[DFT-HSE06] ordered NaScS1.5Te0.5 (C2, monoclinic), at the lattice parameters of Na2Al2S3Te: calculated band gap = 3.31 eV
[DFT-r2SCAN] nitratine (sodium nitrate): energy of formation = -1.00 eV/atom; vs lab value: formation enthalpy -467.9 kJ/mol (298 K)
[DFT-PBEsol] TaPd2Pt (P4/mmm, tetragonal): elastic Debye temperature = 277.3 K
[DFT-PBEsol] NbMnRuIr (F-43m, cubic), -0.5% (111) biaxial strain (remark: without LO-TO splitting): top optical phonon = 234 cm-1
[DFT-r2SCAN] MgSc2Pd3 (P4/mmm), at 2.5 GPa: change in volume = -2.106 %
[MN15-L] NbPtAl2 (P4/mmm, tetragonal), -1.5% axial strain in the [001] direction: density of states within about 0.2 eV of the Fermi level = 0.431 states/eV per atom, mean Fermi velocity = 4.750 10⁵ m/s
[DFT-PBEsol] Y4FeRuNi2 (I4/mmm), -0.75% biaxial strain in the (110) plane: calculated band gap = 0.00 eV
[revPBE0] SnGeHfO6 (P312, trigonal): lowest optical phonon at the zone centre (negative if imaginary) = 81.90 cm⁻¹
[PET-OMat-S (machine-learned potential)] CsVS2 (C2/c, monoclinic) (remark: without LO-TO splitting): top optical phonon = 440 cm-1
[PET-MAD-S 1.6 (machine-learned potential)] Y3Sc2Al2N7 (R-3m, rhombohedral): volume = 11.8 Å³/atom
[DFT-r2SCAN] LiCu3TiTe4 (P-43m, cubic): static permittivity = 9.6
[optB88-vdW] Ta3W2Mo (P2/m, monoclinic): density of states within about 0.2 eV of the Fermi level = 0.703 states/eV per atom
[PET-OMat-S+D3(BJ) (machine-learned potential)] CdZn5Te6 (P3m1): volume = 29.2 Å³/atom
[DFT-HSE06] YW5 (P2/m, monoclinic): density of states within about 0.4 eV of the Fermi level = 0.511 states/eV per atom
[DFT-PBEsol] YGaF6 (Fm-3m, cubic): mean electron mass = 0.61 m_e
[DFT-r2SCAN] ordered SrTi0.5Zr0.5O3 (C2/m, monoclinic): volume = 12.9 Å³/atom